Computed values

Within GGA-PBE, the neutral Cu interstitial (Cu$_{i}$) in ScGaO$_3$ in Cm (30-site supercell) is found to have a maximum displacement of a host atom from its unrelaxed position of 0.649 Å. The (100) surface of orthorhombic platinum silicide in Pnma (slab thickness = 14.0 Å) was studied in GGA-PBEsol, where its E$_{surf}$ equals 1.74 J/m². A neutral native Rb interstitial (Rb$_{i}$) in RbAuIBr$_2$ in P$\bar{1}$ (30-site supercell) was studied in r²SCAN, where its calculated widest gap in the density of states around E$_F$ equals 1.266 eV and its calculated gap between the highest occupied and lowest unoccupied levels equals 0.000 eV. The (10$\bar{1}$0) surface of dhcp palladium (slab thickness = 4.7 Å) was studied in GGA-PBE (remark: doubtful: it includes the strain energy of another functional's geometry), where its E$_{surf}$ equals 1.47 J/m². Measurements on Pd (fcc, Fm-3m) find a mean surface energy of 2.1 J/m². Within GGA-PBEsol, the (100) surface of LaYV$_2$O$_8$ in I$\bar{4}$m2 (slab thickness = 7.3 Å) is found to have an E$_{surf}$ of 0.48 J/m². A neutral Sr vacancy (6-fold site) in alpha-Sr3P2O8 in R-3m (52-atom cell, from the pure elements) was studied in r²SCAN, where its defect formation energy equals 11.48 eV. Within HSE, Ni substituting for Pt in TiPtSi in F-43m (1 in 8) is found to have a calculated widest gap in the density of states around E$_F$ of 1.531 eV and a calculated gap between the highest occupied and lowest unoccupied levels of 1.531 eV. Within HSE, TaNbN$_2$ in Imm2 is found to have a calculated bandgap energy of 0.90 eV. A C atom occupying a Ge lattice site (C$_{Ge}$) in GeSi$_5$ in P$\bar{1}$ (sublattice concentration 1/4) was studied in GGA-PBEsol (remark: doubtful), where its ΔE$_{sub}$ equals 1.69 eV. Within GGA-PBE, the (11-20) surface of Cd5STe4 in R3m (9.2 Å film) is found to have an average nearest-neighbor distance of 2.726 Å, a slab thickness d between the centres of the outermost atoms of 7.592 Å and a separation of the closest pair of atoms of 2.500 Å. An O atom occupying a N lattice site (O$_{N}$) (next to 3 Ge) in Ge$_3$Si$_3$N$_8$ in P$\bar{6}$ (6.25% O doping) was studied in MS2 (remark: doubtful), where its cell spin magnetic moment equals 0.333 μB and its largest single-site spin moment (m$_{max}$) equals 0.027 μB. Within HSE, the (100) surface of AgCu$_2$Cl$_3$ in I$\bar{4}$m2 (slab thickness = 5.7 Å) is found to have an ionization potential (IP) of 6.22 eV. The (001) surface of rutile-type tungsten dioxide (slab thickness = 5.3 Å) was studied in GGA-PBEsol, where its E$_{surf}$ equals 1.53 J/m². YGa$_3$Sc$_6$N$_{10}$ in Pm was studied in GGA-PBEsol, where its effective mass of electrons equals 0.41 m₀. Within GGA-PBE, NbW$_3$C$_4$ in Imm2 is found to have an average DOS within approximately ±0.2 eV of the Fermi level of 0.392 states/eV per atom. A (100) surface slab of Pd$_3$In (film thickness ca. 8 Å, Miller indices {110} referred to the underlying tetragonal lattice) was studied in PW91, where its workfunction equals 4.68 eV. Within HSE, an As atom occupying a S lattice site (As$_{S}$) in CdI2-type hafnium disulfide (-1% biaxial strain in the (0001) plane, 1/18 doping) (remark: doubtful) is found to have a cell spin magnetic moment of 0.500 μB and a largest single-site spin moment (m$_{max}$) of 0.136 μB. Within r²SCAN, Zn$_3$S$_2$Se in Imm2 is found to have a volume of 20.6 Å³/atom. The (100) surface of HfTiO$_4$ (hafnium titanate) in P$\bar{4}$2$_1$m (slab thickness = 9.5 Å) was studied in GGA-PBE, where its E$_{surf}$ equals 0.82 J/m². A neutral missing P atom (v$_{P}$) (next to 1 Al and 3 Ga) in Ga$_3$AlP$_4$ in Amm2 (32-site supercell) was studied in r²SCAN (remark: doubtful: the moment doesn't fit the electron count, so bands are partly filled on this k-mesh), where its cell spin magnetic moment equals 0.703 μB and its largest single-site spin moment (m$_{max}$) equals 0.063 μB. Y$_2$GeSiO$_7$ in Cm was studied in MACE-MPA-0 (machine-learned potential), where its volume equals 14.0 Å³/atom. A neutral K-on-Cs antisite defect (K$_{Cs}$) in CsKH$_2$F$_4$ in I422 (-1.5% biaxial (001) strain, 32-atom supercell, elemental reference states) was studied in r²SCAN (remark: doubtful: it includes the strain energy of another functional's geometry), where its defect formation energy equals -0.35 eV. A neutral Co-on-Mn antisite defect (Co$_{Mn}$) in CaMnCoP$_2$ in I$\bar{4}$m2 (25-site supercell) was studied in GGA-PBEsol, where its average DOS within approximately ±0.4 eV of the Fermi level equals 0.548 states/eV per atom. KRbTa$_2$O$_6$ in C2/m was studied in LDA (remark: doubtful), where its harmonic mean of the directional hole effective masses equals 5.385 m₀. Within RPBE, a (001) film of AuGa (about 13 Å thick, with Al for the outermost Ga) is found to have an average DOS within approximately ±0.2 eV of the Fermi level of 0.338 states/eV per atom. Within GGA-PBEsol, the (11$\bar{2}$0) surface of CoAg in P$\bar{6}$m2 (slab thickness = 5.3 Å) is found to have a net magnetization of 0.88 μB per atom. Within r²SCAN, a neutral missing Pt atom (v$_{Pt}$) in BaPtSb in P$\bar{6}$m2 (24-site supercell) (remark: doubtful) is found to have an average DOS within approximately ±0.4 eV of the Fermi level of 0.514 states/eV per atom. Within SevenNet-0 (machine-learned potential), CsK$_3$Ag$_2$Bi$_2$ in Pm is found to have a ΔE$_f$ of -0.35 eV atom⁻¹. A (010) surface slab of Ni$_2$GeSi (approximately 12 Å thick, indexed in the ordered unit cell, with Ti on the outermost Ge sites) was studied in GGA-PBE, where its average DOS within approximately ±0.2 eV of the Fermi level equals 0.658 states/eV per atom, its spin polarization near the Fermi level equals 5.73 % and its largest single-site spin moment (m$_{max}$) equals 0.162 μB. The (100) surface of tetragonal rutile vanadium dioxide (slab thickness = 11.5 Å) was studied in GGA-PBE, where its workfunction equals 5.78 eV. Experimentally, VO2 (P21/c) has a work function of 4.81 eV. CoCuAl4 in P4/mmm was studied in GGA-PBE, where its average DOS within approximately ±0.4 eV of the Fermi level equals 0.464 states/eV per atom. Within LDA, Mg$_3$Sc in Imm2 (remark: doubtful: it includes the strain energy of another functional's geometry) is found to have a ΔE$_f$ of 0.03 eV atom⁻¹.